First-principles data

## Cs₃AgSn₄(110) surface in Pmmn
r2SCAN+rVV10 results
VBM depth below vacuum: 2.29 eV

## ordered Hf₀.₅Ti₂.₅C₂ in C2/m
r²SCAN results
density ρ: 6.09 g/cm³
energy relative to the most stable decomposition products: 94 meV per atom
cohesion energy: 6.84 eV per atom
density of states at the Fermi level: 0.57 per eV per atom